Simulation summary

| formula | space group | system | theory | remark | calculated electronic band gap [eV] | expt. |
|---|---|---|---|---|---|---|
| TiBi2 | - | (101) film, about 9 Å thick, with Sb for the outermost Bi | HSE | - | 0.0 | - |
| Se | Pm-3m | (111) surface, 6.4 Å film | HSE | - | 0.0 | bulk Se (trigonal): band gap 1.8 eV (300 K, direct) |
| CrB-type niobium monoboride | Cmcm, orthorhombic | (1 0 0)-oriented surface, film 4.9 angstroms in thickness | HSE | - | 0.0 | bulk NbB (B_f, Cmcm): band gap 0 eV (a metal, no gap) |
| PbTe2 | Pa-3, cubic | - | HSE | - | 0.7 | - |
| MgSc2Au4In | R-3m, rhombohedral | (11-20)-oriented surface, film 4.7 angstroms in thickness | HSE | - | 0.0 | - |
| Ti2RuCoSi2 | Pmn21, orthorhombic | (1 0 0)-oriented surface, film 7.6 angstroms in thickness | HSE | - | 0.0 | - |
| Ba2SbSnP | P21/m | (100) surface, 7.4 Å film | N12-SX | - | 0.8 | - |
| HgZn4S3Te2 | R3m | - | HSE12 | - | 1.2 | - |
| K2AuBr5 | C2/m, monoclinic | - | HSE | - | 1.6 | - |
| Ti4C3Bi | R-3m | (11-20) surface, 7.9 Å film | HSE | - | 0.0 | - |
| RbAgGaF6 | C2, monoclinic | (1 0 0)-oriented surface, film 11.5 angstroms in thickness | HSE | doubtful: the gap is so narrow that the bands may be crossed or inverted | 0.1 | - |
| Ga | Cmcm | (010) surface, 16.0 Å film | GGA-PBEsol | - | 0.0 | bulk Ga (phase not stated): band gap 0 eV (a metal, no gap) |